DFT results

compound; space group; method; density of states N(E) averaged over approximately EF ± 0.4 eV [states/eV per atom]
La2Cu4Zn3Ga; P-4m2; DFT (LDA); 0.647